crystal, symmetry, system, functional, remark, result
bare α-Al2O3(0001) slab, -, "band of the antisymmetric deformation of CH3 bonded to Si (the lower in wavenumber of 2 such; 5 modes per cell) at the reacting site after the step SiMe3Cl → SiMe3* + Cl*, 1.4 nm² cell", r2SCAN+rVV10, "such values missed their lab check in r2SCAN+rVV10; other bonds also changed, which the equation doesn't show; the product may have lower forms", harmonic frequency ω of the band's lowest-frequency mode 1413 cm⁻¹; upper end of the band's harmonic frequency range 1454 cm⁻¹; harmonic IR band position for out-of-plane polarization 1440 cm⁻¹; harmonic frequency for in-plane polarization 1432 cm⁻¹
interstitial Na in amorphous HfSiO4, -, Fermi level at mid-gap, DD-PBE0 on r2SCAN geometries, not checked against measurements; a learned potential made the glass, ground-state charge state 1 e
bare Ag(111), -, "ordered monolayer of the carboxylic acid C7HF5O2 (R-COOH → RCOO* + ½ H2, R = pentafluorophenyl), 3.47 molecules per nm², 2 per cell", optB88-vdW on rev-vdW-DF2 geometries, not checked against measurements; noisy by about 0.05 eV, surface work function prior to functionalisation 4.79 eV
Pt(111)/w-Al0.67Sc0.33N(0001)/Pt(111) capacitor in short circuit, -, "8 cation planes thick, ordered alloy with zigzag chains of the rarer cation, fcc Pt strained to fit the film, abrupt single-domain model, with Ru in place of the metal of the electrode's first plane at its top interface, polarized toward the top interface", r2SCAN+rVV10, not checked against measurements, Pz(film center)/Pz(bulk) 100 %
bare Rh(111), -, "band of the C-C stretch of CH bonded to two C and Rh (mixed with the skeletal bend at Rh bonded to two C and 9 Rh; the 2nd highest in wavenumber of 3 such; one mode per cell) at the reacting site after the step RuCp2 → Ru(C5H5)* + C5H5*, 1.0 nm² cell", r2SCAN+rVV10, such values missed their lab check in r2SCAN+rVV10; the product may have lower forms, ω_harm 990 cm⁻¹; harmonic wavenumber with deuterium substituted for hydrogen 954 cm⁻¹
amorphous In-Ga-Zn oxide (In:Ga:Zn = 2:1:3), -, "O atom (bonded to 1 In and 2 Zn; 3.89 Å from the defect) at interstitial H (charge -1; as H on metal; nearest metals Zn at 1.6 Å, In at 1.9 Å, In at 3.1 Å, In at 3.3 Å and Zn at 3.5 Å)", LAK on r2SCAN geometries, such values missed their lab check; a learned potential made the glass; usually not the lowest form at this charge, C_Q (e²qQ/h) of ¹⁷O 3.42 MHz
4H-SiC, -, "Ta interstitial, 4H polytype, charge +3, no free-carrier scattering, averaged over directions", PBEsol (partly with r2SCAN force constants) + T-matrix and Boltzmann transport, "the same calculation in r2SCAN missed its lab check on dopants that give free carriers; the defect's scattering is probably a little low; from a small supercell, whose images affect the defect strongly", κL at 300 K with 1 × 10¹⁷ defects/cm³ 417 W/m-K; 300 K lattice thermal conductivity at a defect density of 1E18 cm-3 366 W/m-K; phonon thermal conductivity at 300 K and a defect density of 1 × 10¹⁹ cm⁻³ 240 W/m-K; κ_latt(300 K) at a defect concentration of 1×10²⁰ cm⁻³ 92.8 W/m-K
P on Si's site with added H near the interface of HfO2/SiO2 on Si(001), -, "3.1 Å into the Si from interface 1, the upper (001) face of Si against SiO2", HISS, one site in one model; the passivant doesn't stay bonded at the defect; not checked against measurements, "energy of passivation with H2 molecules as the source or sink of atoms (EF midway between the Si VBM and CBM, negative if exothermic) 0.97 eV"
α-cristobalite SiO2(101) with 4.9 single silanols per nm², -, "reaction O-SiH2Me* + H2O → O-SiHMe(OH)* + H2 (co-reactant's ligand exchange; following O-H* + SiH3Me → O-SiH2Me* + H2; the grafted Si is bonded to one O of the surface), 1.63 nm² cell", HSE06-D3(BJ)//r2SCAN+rVV10 with a CCSD(T) cluster correction, not checked against measurements, "pre-reaction adsorption energy (negative = energetically favorable) -0.63 eV; reaction energy after byproduct desorption, relative to the separated reactants -1.35 eV; pre-desorption reaction energy E_rxn (vs. separated reactants) -1.42 eV; energy required to desorb the gaseous product 0.08 eV"
"bare Si0.5Ge0.5(100), with buckled dimers (p(2×2))", -, "C atom (bonded to 3 H and Si; one of 6 alike) of intact adsorbed SiMe3(NHSiMe3), coverage 0.82 per nm²", PBEsol ΔSCF on r2SCAN+rVV10 geometries, not checked against measurements; one random arrangement of the alloy, core-level C 1s binding-energy shift (relative to C bonded to 3 H and Si in gaseous SiMe3(NHSiMe3)) 0.05 eV
gaseous AlH2(vinyl), -, name: dihydrido(vinyl)aluminium, binary-encounter-Bethe (BEB) theory on G0W0 levels//ωB97X-D3(BJ), not checked against measurements, ⟨σ_ion v⟩ for Maxwellian electrons at kT_e = 2 eV 2.6e-16 m³/s; ⟨σ_ion v⟩ for Maxwellian electrons at kT_e = 3 eV 2.2e-15 m³/s; ⟨σ_ion v⟩ for Maxwellian electrons at kT_e = 5 eV 1.4e-14 m³/s; ⟨σ_ion v⟩ for Maxwellian electrons at kT_e = 10 eV 7.2e-14 m³/s
monoclinic ZrO2, P21/c, "C on O's site, threefold O site, charge -2, no free-carrier scattering, 1e20 defects/cm³, averaged over directions", HSE06 (partly with r2SCAN force constants) + T-matrix and Boltzmann transport, the same calculation in r2SCAN missed its lab check on dopants that give free carriers; the defect's scattering is probably a little low; the host's anharmonic force constants fit less well than usual, 200 K lattice thermal conductivity 13.6 W/m-K; 400 K lattice thermal conductivity 7.11 W/m-K; 600 K lattice thermal conductivity 5.06 W/m-K
adsorbate-free W(110), -, "C atom (in C5H5Co; bonded to H, 2 C and Co; one of 5 alike) of the adsorbed product of the step CoCp2 → Co(C5H5)* + C5H5*, coverage 0.88 per nm²", PBEsol ΔSCF on r2SCAN+rVV10 geometries, "its lab check passed, but had no case like this; the product may have lower forms", C 1s core-level binding energy relative to EF (calibrated against one experimental peak) 284.55 eV
zinc-blende InP, F-43m, "C on P's site next to Sn on In's site, charge 0, C3v symmetry, local vibrational mode: the highest of 2, mainly a stretch of Sn-C", r2SCAN meta-GGA, -, harmonic isotopic shift Δν relative to ¹²C on ¹³C labeling of the defect's C atom -20.0 cm⁻¹
ZnO, -, "Zn-site Mn, charge +1, 4 unpaired electrons, no free-carrier scattering, 1e20 defects/cm³, 300 K, relaxation-time approximation", r2SCAN + T-matrix and Boltzmann transport, this method missed its lab check on dopants that give free carriers; the defect's scattering is probably a little low; leaves out scattering by the defect's spin or reorientation, 50% accumulation frequency of the lattice thermal conductivity 2.2 THz; MFP below which phonons contribute 50% of the lattice thermal conductivity 77 nm
"freestanding HfO2 membrane with (111) faces and 5 cation layers, derived from the cubic Fm-3m polymorph", -, with 2 × (O replaced by 2 F) on each face per 44 Å² cell, r2SCAN+rVV10, "not checked against measurements; the film left that phase as it relaxed, and what it became depends on the search", ECoN in cation layer 1 from the surface (mean of both sides) 5.7; ECoN in cation layer 2 from the surface (mean of both sides) 6.0; ECoN in cation layer 3 from the surface (mean of both sides) 6.2
a-InGaZnO (In:Ga:Zn = 5:1:6), -, "In atom (neighbours O at 2.06, 2.15, 2.18 and 2.32 Å; H at 1.81 Å; nearest metal Zn at 3.10 Å; 1.81 Å from the defect) at an O vacancy with one H 2.5 Å away (charge -1; as H on metal; the missing O was bonded to 3 In; the metals nearest to the vacant site are In at 1.9 Å, In at 2.2 Å, In at 2.4 Å, In at 2.5 Å and Ga at 3.6 Å)", r2SCAN meta-GGA, "such values missed their lab check, which had only other elements; a learned potential made the glass; it may ionize in a larger cell; metals trap two of the electrons, and in HSE06 such forms are almost never as stable as charge +1; includes a lasting rearrangement of the glass", ¹¹⁵In nuclear quadrupole coupling constant (C_Q) -188 MHz; EFG asymmetry parameter η 0.89
alpha-quartz GeO2, P3_121, "Pd interstitial, in the lowest form on its migration path", HSE06 hybrid DFT, a rival form or path lies close; not checked against measurements, "P_min (q = 0), lowest principal value of the elastic dipole tensor Pij (P > 0 for expansion) 2.2 eV; second-largest principal component of the elastic dipole tensor for charge state 0 (positive if the defect expands the lattice) 3.8 eV; largest eigenvalue of the defect force-dipole tensor at charge 0 (positive when the defect expands the lattice) 8.2 eV"
ZnInGaO4, R3m, "Ga-site vanadium, ordered model, charge +2, no free-carrier scattering, 1e20 defects/cm³", r2SCAN + T-matrix and Boltzmann transport, "this method missed its lab check on dopants that give free carriers; the real, disordered material conducts heat much less well", average inverse relaxation time for phonon-defect scattering at 1.5 THz (mass term only) 0.039 ns⁻¹
"Si(111), with one H on each top Si atom", -, "recoil ejection of H from the surface, kick 50° from the outward normal at a random open azimuth to the H atom, which has 1 H-Si bond to the surface and is outermost, 1.15 nm² cell at 0 K, one trajectory after a recoil of 4.932 eV", r2SCAN molecular dynamics, -, force pulling the H atom back toward the surface at 3.13 fs 2.50 eV/Å; force pulling the H atom back toward the surface at 8.26 fs 0.44 eV/Å; force pulling the H atom back toward the surface at 16.69 fs 0.10 eV/Å; force pulling the H atom back toward the surface at 27.03 fs 0.04 eV/Å; force pulling the H atom back toward the surface at 38.65 fs 0.02 eV/Å; force pulling the H atom back toward the surface at 50.87 fs 0.01 eV/Å
"thermal ALD of Ni2Al3 on Al-terminated Ni2Al3(10-11) from Ni(dmap)2, then Al(CH3)3", -, "doses: 10 Pa for 2 s then 100 Pa for 10 s, with 5 s purges, dmap: 1-dimethylamino-2-propoxide", a mean-field microkinetic model on rev-vdW-DF2 (worse than guessing on published processes), "this model missed its lab check; growth from the precursor alone may be false; the precursor already loosens a ligand as it lands; the model has no sink for the precursor's carbon, so any that stays limits growth; saturation is unsure, as dense layers rebuild the surface; no growth of Ni2Al3, with solid C favoured; that may be false, as this functional puts deposition too far uphill; not yet steady", net growth per cycle (GPC) of Al at 100 °C 0.00 atoms/nm²; net growth per cycle (GPC) of Ni at 100 °C 0.0066 atoms/nm²; net growth per cycle (GPC) of Al at 200 °C 0.041 atoms/nm²; net growth per cycle (GPC) of Ni at 200 °C 0.018 atoms/nm²
adsorbate-free Mo(110), -, "band of the bend of CH bonded to two C and two Mo (the 3rd highest in wavenumber of 3 such; one mode per cell) at the reacting site after the step aniline → NHPh* + H* (aniline dissociates at a bond to H), 1.1 nm² cell", r2SCAN+rVV10, the product may have lower forms, fraction of the band's vibrational character from the assigned motion 68 %
Ni_1 on Fe(100), -, -, RPBE, -, "shortest distance to an Fe atom at the transition state of the lowest-barrier hop 2.22 Å; saddle-point height over the outermost atom of the clean surface, lowest-energy hopping path 1.17 Å; q_Bader at the saddle point of the easiest hop -0.25 e; abs(ms) of the adatom from Hirshfeld partitioning, saddle point of the lowest-barrier hop 0.95 μ_B"
gaseous SiBr(OMe)3, -, name: bromotrimethoxysilane, binary-encounter-Bethe (BEB) theory on Hartree-Fock orbitals with an ωB97M-V threshold, this method missed its lab check, peak electron-impact total ionization cross section (TICS) 18.4 Å²
amorphous indium gallium oxide with an atomic In:Ga ratio of 1:1, -, "O atom (bonded to 1 In and 2 Ga; 2.72 Å from the defect) at an O vacancy holding two H (charge 0; as two H on metals; the missing O was bonded to 2 In and 1 Ga; nearest metals Ga at 1.7 Å, In at 2.2 Å, In at 2.2 Å, In at 3.6 Å and Ga at 3.7 Å)", r2SCAN meta-GGA, not checked against measurements; a learned potential made the glass; with the core hole its sign may differ, "initial-state ΔBE(O 1s) vs. the O mean in the defect-free film -0.27 eV; O 1s binding energy shift in the initial-state approximation, relative to the same atom without the defect -0.22 eV"
amorphous gallium zinc oxide with an atomic Ga:Zn ratio of 1:1, -, "O atom (bonded to 2 Ga and 1 Zn; 2.84 Å from the defect) at an O vacancy with one H 2.2 Å away (charge -1; as H on metal; the missing O was bonded to 2 Ga and 2 Zn; the metals nearest to the vacant site are Ga at 1.4 Å, Ga at 1.6 Å, Zn at 2.1 Å, Zn at 2.6 Å and Zn at 2.7 Å)", r2SCAN meta-GGA, such values missed their lab check; a learned potential made the glass; metals trap two of the electrons, C_Q (e²qQ/h) of ¹⁷O 5.19 MHz; EFG asymmetry parameter η 0.66
elementary step RuOF4* → RuF4* + O* on F-covered Ru(0001) with 11.8 preadsorbed F atoms per nm², -, 1.02 nm² cell, harmonic transition-state theory on r2SCAN+rVV10//rev-vdW-DF2, "the same calculation in rev-vdW-DF2 missed its lab check on clean surfaces' barriers; may be too fast, as any rise to the separated fragments isn't counted", "log10(k1/s⁻¹), forward step, T = 200 °C 5.2; log10(k1/s⁻¹), forward step, T = 300 °C 6.0; log10(k1/s⁻¹), forward step, T = 400 °C 6.6; log10 of the reactive sticking probability at 300 °C, assuming no blocking by the layer -7.1"
(111) CdF2, -, "ligand transfer F* + AlCl(CH3)2 → Cl* + AlF(CH3)2, which hands Cl to a top Cd atom (originally bonded to 7 F), 1.50 nm² cell", r2SCAN+rVV10, not checked against measurements, "adsorption energy of the reactant in the initial state, negative when bound -2.06 eV; reaction energy ΔE = E(separated products) − E(separated reactants) -0.98 eV"
Zr(N(CH3)2)4(g) + CH3(g) → Zr(CH3NCH2)(N(CH3)2)3(g) + CH4(g), -, -, PBE0-D3(BJ)//ωB97X-D3(BJ), the same calculation in ωB97M-V missed its lab check on activation energies, "ΔH‡ (298 K, doublet path, vs. separated reactants) 15.1 kJ mol⁻¹"
the reactant complex of the gas-phase silylation Ir(acac)(CO)2 + Si2Cl6 → Ir(SiCl3)(CO)2 + SiCl3OC(CH3)(CHC(CH3)(O)), -, singlet; acac: acetylacetonate, r2SCAN-D4//ωB97X-D3(BJ), not checked against measurements, H − H(separated reactants) at 298 K -20.1 kJ mol⁻¹
gas-phase dissociative electron attachment e⁻ + MnCp(CO)(NH3) → Mn(CO)(NH3) + Cp⁻, -, -, ωB97M-V//ωB97X-D3(BJ), not checked against measurements; a ground state's spin is unsure; spin-contaminated, thermodynamic threshold energy at 0 K 1.45 eV
dissociation step *Hf(NH2)Br4 → *HfBr4 + *NH2 on the (100) facet of HfN terminated by both Hf and N, -, -, rev-vdW-DF2, -, r(Hf···N) of the scissile bond in the transition structure 2.96 Å; magnitude of the TS imaginary frequency with the slab atoms held fixed 181 cm⁻¹; transition-state net Bader charge of the adsorbate -1.30 e; ZPE difference between transition state and initial state -0.01 eV